According to r2SCAN, S1 Se2 Zn3 in Cc has an average partial charge on zinc by Bader partitioning of 0.88 e, an average partial charge on selenium by Bader partitioning of -0.84 e and an average partial charge on sulfur by Bader partitioning of -0.96 e.
At the r2SCAN level, Ga6 Ho1 in P4/nbm shows a real part of the relative permittivity at 633 nm of -1.4 and an imaginary dielectric function ε2(633 nm) of 38.
At the r²SCAN+rVV10 level, Al1 I2 Pd5 in I4/mmm (remark: metallic, and in good metals electrons carry most of the heat) shows an electronic contribution to the thermal conductivity (WF law, PBEsol, 300 K) of 13 W m-1 K-1, a bulk-to-shear modulus ratio of 1.53, a longitudinal speed of sound of 3.01 km/s, a transverse sound velocity of 1.78 km/s, an average sound velocity of 1.97 km/s, a θD of 215 K and a minimum phonon thermal conductivity of 0.49 W m-1 K-1.
At the r²SCAN+rVV10 level, H2 O7 Ti3 in C2/m shows a dE_g/dP of -13.4 meV/GPa, a calculated dE_g/d ln V of 0.77 eV, a calculated dE_g^dir/d ln V of 1.00 eV and a bulk modulus of elasticity of 57.2 GPa.
According to r²SCAN+rVV10, NaSn(HPO4)F in Pnma has an EFG tensor eigenvalue Vzz for H of 3.30 ×10²¹ V/m², an asymmetry parameter η of the H EFG tensor of 0.11, a H quadrupolar coupling constant CQ (absolute value) of 0.228 MHz, a highest zero-field quadrupole resonance frequency of the H nuclei of 0.177 MHz, an EFG tensor eigenvalue Vzz for P of 4.72 ×10²¹ V/m² and an asymmetry parameter η of the P EFG tensor of 0.63.
According to r2SCAN, Al4 Ca2 Pd3 Pt1 in P4̄m2 has an EFG tensor eigenvalue Vzz for Ca of 0.66 ×10²¹ V/m², an asymmetry parameter η of the Ca EFG tensor of 0.61, a Ca quadrupolar coupling constant CQ (absolute value) of 0.649 MHz and a highest zero-field quadrupole resonance frequency of the Ca nuclei of 0.134 MHz.
At the r²SCAN shifted to the HSE06 gap level, Ho3 Pr1 S6 in P2₁/m shows a refractive index at 589 nm for light polarized at 7° to a of 2.65, a refractive index at 589 nm for light polarized along b of 2.68 and a refractive index n for 589 nm light polarised almost normal to the a–b plane of 2.68.
At the r²SCAN+rVV10 level, Ag5 Au1 Te4 in C2/m shows a L* value of 69, a CIELAB a* of 0.00, a b* (CIELAB color) of -2 and a chroma C* of 2.